First-principles data

Crystal  Space group  Case  Method  Remark  Calculated energy gap [eV]
Rb2PdBr4Cl2  I4/mmm  (101) face, 5.9 Å slab  TASK  -  1.46
Li8O2Br3Cl  Amm2  -  DFT (PBEsol)  -  4.61
LuHCl  R-3m  -  HSE06+D3(BJ)  -  0.00
NaLiAl2Se4  I-4  -  GW (G0W0 from HSE06)  -  4.85
Sr2Ga2Ge  C2/m  (010) face, 8.4 Å slab  r2SCAN+D3(BJ)-ATM  -  0.00
Ag3Cu2Al3  R3m  -  HSE12s  -  0.00
Y3CBi  P4/mbm  (101) face, 7.9 Å slab  DFT (PBEsol)  -  0.00
Cu2HgGeS3Se  Cm  -  HISS  -  1.47
SrVZnF6  P312  (11-20) surface, 8.1 Å film  vdW-DF-cx  -  0.56
Si3C  Cmcm  (001) face, 8.3 Å slab  r2SCAN meta-GGA  -  0.00
CaBSi  P-6m2  (11-20) face, 8.8 Å slab  HISS  -  0.00
GeSiC  Cm  (010) face, 8.3 Å slab  HSE06 hybrid DFT  -  0.00
V3Te4Se2  Cm  -  DFT-LDA  -  0.00
USi2  I4_1/amd  (100) face, 7.7 Å slab  HSE06 hybrid DFT  -  0.00
KTlSe2  I4/mcm  -  mBJ+SOC  -  1.73
Y2PtTe  -  (11-20) film, about 10 Å thick (on the ordered crystal's own axes), with Sn for the outermost Pt  HSEsol+SOC  -  0.00
UAu2Al2  Cmme  -  DFT-LDA  not the ground state  0.00
Y2TeS  R3m  (11-20) face, 5.9 Å slab  HSE06 hybrid DFT  -  0.00
Cd4ZnS4Te  I-4m2  (100) surface, 4.1 Å film  r2SCAN meta-GGA  -  1.76
CoPtNi2  P4mm  (110) face, 3.7 Å slab  DFT (PBEsol)  -  0.00
Ti4Ta2CoNi  P4/mmm  -  r2SCAN meta-GGA  -  0.00
TaSn  -  (001) film, about 11 Å thick, with Ge for the outermost Sn  HSE06 hybrid DFT  -  0.00
SnAs  -  thin (100)-oriented layer, roughly 8 Å in thickness, outermost Sn sites occupied by Ga  HSE06 hybrid DFT  -  0.00
AuAlS2  P2/c  (010) face, 7.1 Å slab  HSE06 hybrid DFT  -  2.66